Calculated properties

a-In–Ga–Zn–O with cation ratio In:Ga:Zn = 10:1:1, O atom (bonded to 3 In at 2.08 to 2.16 Å), sample 2, generated by quenching, no defect introduced
functional: LAK on r²SCAN geometries
remark: such values missed their lab check; a learned potential made the glass
electric quadrupole coupling constant C_Q of the O-17 nucleus: 4.69 MHz

electron ionization of gaseous RuH2(CO)4 with neutral loss of RuH2(CO)3 to leave CO⁺ and 2 free electrons
functional: PBE0-D3(BJ)//ωB97X-D3(BJ)
remark: not checked against measurements
thermochemical threshold Eth(0 K): 15.64 eV

gas-phase ion-pair formation e⁻ + In(allyl)Me → In(allyl)⁺ + CH3⁻ + e⁻
functional: PBE0-D3(BJ)//ωB97X-D3(BJ)
remark: not checked against measurements
thermochemical threshold Eth(0 K): 7.73 eV

Ruddlesden-Popper phase Sr4Ti3O10, (001) film clamped to the lattice of SrRuO3, space group Cmc21, the ideal Ruddlesden-Popper cell's axes a ≤ b
functional: DFT (PBEsol)
remark: not checked against measurements; functionals disagree on whether it's polar; its symmetry isn't settled
average Ti polar off-centering along a: 0.010 Å
average Ti polar off-centering along b: 0.010 Å
c component of the average Ti polar displacement: 0.000 Å

a-In–Ga–Zn–O with cation ratio In:Ga:Zn = 2:3:1, Ga atom (neighbours O at 1.84, 1.86 and 1.92 Å; nearest metal In at 2.90 Å; 1.9 Å from the defect) with the most spin in its sphere at an O vacancy holding one H (charge 0; as H on metal; the missing O was bonded to 1 In and 2 Ga; nearest metals In at 1.8 Å, Ga at 1.9 Å, Ga at 2.4 Å, Zn at 2.8 Å and In at 3.0 Å)
functional: LAK on r²SCAN geometries
remark: a learned potential made the glass; this form is never the stable one in HSE06
s contribution to the local spin moment in the PAW sphere: 0.089 electrons
p-projected spin density integrated over the atomic PAW sphere: 0.090 electrons
d-projected spin population within the atomic PAW sphere: 0.006 electrons

Si dangling bond back-bonded to three O atoms near the interface of SiO2 on Si0.75Ge0.25(001) strained to Si, 3.6 Å into the amorphous SiO2 from interface 2, total charge +1, reaction: Si-H + H on an anion → bare Si + H2
functional: r2SCAN meta-GGA
remark: one path at one site in one model; the same calculation in HSE06 missed its lab check
Ea (forward): 0.65 eV
reverse reaction barrier: 0.31 eV
energy of the final state relative to the initial state: 0.34 eV

tungsten (W) (space group Pm-3n, no. 223), bound vacancy–hydrogen pair, the lowest of the inequivalent W sites, H next to 4 W, including the vacancy's formation, H taken from H2 gas
functional: RPBE on rescaled r²SCAN geometries
remark: not checked against measurements
solution energy without ZPE correction: 3.31 eV
ZPE-corrected solution energy (ZPE from r2SCAN): 3.32 eV

Ce-doped monoclinic Hf0.5Zr0.5O2 (P21/c) with 3.12% of cation sites substituted, fully relaxed, single Zr16Hf15CeO64 SQS
functional: r²SCAN+rVV10
average Bader charge of Ce: 2.41 e
average Bader charge of Hf: 2.72 e
average Bader charge of Zr: 2.68 e
average Bader charge of O: -1.35 e

a-In–Ga–Zn–O with cation ratio In:Ga:Zn = 5:1:3, In atom (bonded to 6 O; 3.05 Å from the defect) at interstitial H (charge +1; as a hydroxyl; nearest metals Zn at 2.4 Å, In at 2.5 Å, In at 2.8 Å, In at 3.0 Å and In at 3.1 Å)
functional: r2SCAN meta-GGA
remark: such values missed their lab check, which had only other elements; a learned potential made the glass
¹¹⁵In quadrupolar coupling constant C_Q: -128 MHz
quadrupolar asymmetry: 0.54

reactant-side complex (Si(OCH3)3(CH2CH2CH3) + Si(O)(OSiH3)3 → Si(OCH3)3(CH2CH2CH2) + Si(OH)(OSiH3)3, gas phase), doublet; second reactant: a molecular model of a non-bridging oxygen, which is an Si-O radical; surface modeled: silica
functional: ωB97X-D3(BJ)
S − ΣS(free reactants) at 298 K, 1 bar: -234.1 J/(mol K)
total Hirshfeld charge of the reactant 1 fragment: 0.12 e
Nα − Nβ on the first reactant fragment: 0.05

substitutional N at the O site in low-density amorphous InGaZnO4 (ρ = 5.53 g/cm³)
functional: HISS
remark: a learned potential made the glass; not checked against measurements, and a related check on crystals missed; a single hole may be bound too weakly
standard deviation over sites of the effective correlation energy U: 0.88 eV

oxygen vacancy in amorphous indium–gallium–zinc oxide (In:Ga:Zn atomic ratio 1:1:4), average over 6 sites with 1 In + 3 Zn around the O site, EF at the CBM, relative to ½O2
functional: HSE06 hybrid DFT
remark: a learned potential made the glass; not checked against measurements
charged-state formation energy (q = +2): 3.72 eV

GeSi3 (space group P-4m2, no. 115), Mn interstitial defect (Mn_i), alloy with an ordered atomic arrangement
functional: r²SCAN with HSE06 band edges
remark: a lower state may be missing; less sure for a partly filled d or f shell; this method missed its lab check
transition level ε(+1/0) measured from the VBM: 0.74 eV
transition level ε(+1/0) measured down from the CBM: 0.19 eV

reaction SiC* → C* + Si* on Ni-terminated δ-Ni2Si(100) (axes b < a < c)
functional: rev-vdW-DF2
breaking C-Si bond distance at the TS: 2.80 Å
modulus of the imaginary harmonic frequency of the transition structure on a rigid slab: 60 cm-1
Bader charge on the adsorbate in the transition state (net): -0.50 e
E_ZPE(TS) − E_ZPE(IS): -0.01 eV

decomposition of surface-bound NH to H* and N* on Si-terminated C54 TiSi2 (111)
functional: rev-vdW-DF2
remark: not checked against measurements
ΔE_rxn (species adsorbed separately): -0.17 eV

pair of neutral O and Ti atoms in vacuum, lowest-energy spin-unrestricted solution found
functional: scalar-relativistic r²SCAN
net number of unpaired spins at a separation of 0.9 Å: 2
net number of unpaired spins at a separation of 1 Å: 2
net number of unpaired spins at a separation of 1.1 Å: 2
net number of unpaired spins at a separation of 1.2 Å: 2
net number of unpaired spins at a separation of 1.3 Å: 2
net number of unpaired spins at a separation of 1.4 Å: 2

hydrogen-free silicon oxycarbide glass with 9 atomic percent carbon (simulated as Si42C10O64), one H2 molecule, passing through a ring of 12 Si, 1 C and 11 O at one periodic cell's bottleneck, centred 2.84 Å from the nearest atom of the undisturbed structure, closest contact 2.49 Å between H of the gas and O of the glass
functional: rev-vdW-DF2 on r²SCAN+rVV10 geometries
remark: not checked against measurements; the glass is a bond-switching model
percolation barrier for permeation through the glass, measured from the free gas: -0.06 eV
diffusion barrier (highest point on the lowest-barrier path through the glass, relative to the lowest-energy site): 0.07 eV

bare Ru(0001), reaction Ru(EtCp)(NC4H4) → C11H12NRu* + H* (by C-H scission; Ru(EtCp)(NC4H4) = (ethylcyclopentadienyl)(pyrrolyl)ruthenium) at a full inhibitor layer of (dimethylamino)trimethylsilane (bound by SiMe3(NMe2) → SiC5H14N* + ½ H2; 1.9 per nm²), 1.57 nm² cell
functional: rev-vdW-DF2//r²SCAN+rVV10
remark: not checked against measurements; the inhibitors move aside, over an unknown barrier
reaction energy from the separated reactants to the adsorbed products: -0.49 eV

interstitial B in a stack of amorphous SiO2 between Ru(0001) electrodes with 1.1 more O per nm², 1.4 Å from the electrode's outer plane at interface 1, 10.5×10¹³ per cm²
functional: HSE06 hybrid DFT
remark: one site in one model; run without spin
number of electrons the electrode gains from the defect, from Bader analysis: 0.60
net atomic charge of B from Bader analysis: 0.88 e

amorphous Al2O3 surface bearing 7.2 OH groups per nm², reaction O-H* + B2H6 → O-B2H5* + H2, 1.11 nm² surface unit cell, gas-phase pressure of 10 Pa
functional: transition-state theory on HSE06-D3(BJ)//r²SCAN+rVV10
remark: not checked against measurements; one patch of a glass that a learned potential made; other bonds change too; the slab has a lower form
Arrhenius activation energy for desorption of the gaseous product at 250 °C: 0.03 eV
250 °C desorption rate constant of the gaseous product, as log10(k/s⁻¹): 12.8

gaseous AuCl(PH3), name: chloro(phosphine)gold
functional: binary-encounter-Bethe (BEB) theory on Hartree-Fock orbitals with an ωB97M-V threshold
remark: not checked against measurements; Hartree-Fock's electronic state may differ from DFT's
total electron impact ionisation cross-section at 10 eV: 0.123 Å²
total electron impact ionisation cross-section at 12 eV: 0.899 Å²
total electron impact ionisation cross-section at 15 eV: 2.57 Å²
total electron impact ionisation cross-section at 20 eV: 5.64 Å²
total electron impact ionisation cross-section at 30 eV: 9.81 Å²
total electron impact ionisation cross-section at 50 eV: 13.0 Å²

a free-standing (110) film of 8 cation layers cut from monoclinic (P21/c) HfO2, with 3 HCl taken up on each face per 38 Å² cell
functional: r²SCAN+rVV10
remark: not checked against measurements; some molecules are loosely bound and turn easily; sensitive to the arrangement of H
interlayer relaxation between cation layers 1 and 2 relative to the bulk (numbered from the surface with the higher vacuum level): 6.2 %
interlayer relaxation between cation layers 2 and 3 relative to the bulk (numbered from the surface with the higher vacuum level): -3.0 %
interlayer relaxation between cation layers 3 and 4 relative to the bulk (numbered from the surface with the higher vacuum level): 2.9 %
interlayer relaxation between cation layers 4 and 5 relative to the bulk (numbered from the surface with the higher vacuum level): -1.1 %
interlayer relaxation between cation layers 5 and 6 relative to the bulk (numbered from the surface with the higher vacuum level): 1.9 %
interlayer relaxation between cation layers 6 and 7 relative to the bulk (numbered from the surface with the higher vacuum level): -1.7 %

one Ag atom on freestanding single-layer graphene hosting a DV(555-777) defect, at its landing site
functional: r²SCAN+rVV10
Bader charge on the Ag atom: 0.41 e
Hirshfeld atomic spin moment, Ag: 0.00 Bohr magnetons
spin moment of the whole cell (N↑ − N↓): 0 Bohr magnetons
nearest-neighbor Ag–C distance: 2.20 Å

a-In–Ga–Zn–O with cation ratio In:Ga:Zn = 2:1:1, O atom (bonded to 3 In and 1 Ga; 2.83 Å from the defect) at an O vacancy holding two H (charge 0; as two H on metals; the missing O was bonded to 3 In and 1 Zn; nearest metals In at 2.0 Å, In at 2.2 Å, In at 2.3 Å, Zn at 3.1 Å and Ga at 3.6 Å)
functional: r2SCAN meta-GGA
remark: not checked against measurements; a learned potential made the glass; with the core hole its sign may differ
initial-state ΔBE(O 1s) vs. the O mean in the defect-free film: 0.78 eV
initial-state contribution to the O 1s binding energy shift, referenced to the same atom with no defect present: 0.28 eV

monoclinic P21/c HfO2 with 3.12% cation-site Mg doping and 1.56% of O sites vacant for charge compensation, coherent with the (111) plane of the polar phase at 0% biaxial strain, in its own most stable orientation, one SQS supercell (Hf31MgO63)
functional: DFT (PBEsol)
remark: not checked against measurements; the monoclinic phase is strongly distorted
calculated band gap Eg (counting any defect levels): 4.00 eV

nitrogen substituting for oxygen in amorphous indium gallium zinc oxide (In:Ga:Zn = 3:1:2), O site with In nearest neighbors at 2.08, 2.16, 2.20 and 2.28 Å before doping, EC − EF = 0, energies referred to ½N2 and ½O2
functional: DD-PBE0
remark: a learned potential made the glass; not checked against measurements, and a related check on crystals missed; a single hole may be bound too weakly; one site in one model
charged-state formation energy (q = 0): 4.90 eV

silanol-terminated SiO2 (α-cristobalite, (101) face) with 4.9 single ≡Si–OH sites per nm², surface O atom (bonded to Si; accepting an H bond from N, accepting 2 H bonds from O; 0.1 Å below the adsorbate-free surface's top heavy atom) beside reacted HNEtMe (turned into C3H10N (with H from the slab, with no bond to the surface)), θ = 0.61 nm⁻²
functional: r²SCAN ΔSCF on r²SCAN+rVV10 geometries
remark: its lab check passed, but had no case like this; other products may be lower
O 1s BE (vs. E_vac of the adsorbate-free surface, one-point calibration to experiment): 535.81 eV
O 1s chemical shift referenced to the substrate's own O 1s line: -2.16 eV
initial-state O 1s chemical shift referenced to the substrate signal: -1.64 eV
ΔBE_final(O 1s) vs. substrate peak: -0.52 eV

wurtzite-structure BeO with 41.7% of its cation sites occupied by Mg, σ = 0, monodomain, single SQS configuration, Be28Mg20O48
functional: HSE06 hybrid DFT
remark: not checked against measurements
d33,f of a substrate-clamped film along the c axis: 9.58 pm/V

a-In–Ga–Zn–O with cation ratio In:Ga:Zn = 4:2:3, O atom (bonded to 1 In, 1 Ga and 2 Zn at 1.89 to 2.20 Å), sample 1, generated by quenching, no defect introduced
functional: r²SCAN with semicore states
remark: such values missed their lab check; a learned potential made the glass
electric quadrupole coupling constant C_Q of the O-17 nucleus: 3.03 MHz

clean Cu(111) surface, reaction Hf(NMe2)4 → Hf(NMe2)3* + NMe2* (Hf(NMe2)4 = tetrakis(dimethylamido)hafnium) at a full inhibitor layer of ethanol (bound by EtOH → C2H5O* + ½ H2; 4.7 per nm²), 1.48 nm² surface unit cell, gas-phase pressure of 10 Pa
functional: transition-state theory on rev-vdW-DF2//r²SCAN+rVV10
remark: not checked against measurements; from a constrained structure, not a true saddle; includes a rearrangement of the surface; the inhibitors move aside, over an unknown barrier; with estimated vibrations
base-10 logarithm of the unimolecular rate constant from the adsorbed state in s⁻¹ at 250 °C: -3.7

gas-phase dissociation HfCpMe3 → HfCpMe2 + CH3
functional: PBE0-D3(BJ)//ωB97X-D3(BJ)
remark: not checked against measurements
0 K bond dissociation energy: 3.28 eV

cubic BAs (space group F-43m), C on As's site, charge -1, no free-carrier scattering, 1e20 defects/cm³, 300 K, relaxation-time approximation
functional: r²SCAN + T-matrix and Boltzmann transport
remark: this method missed its lab check on dopants that give free carriers
ν at 50% cumulative κL: 3.6 THz
Λph at 50% cumulative κph: 360 nm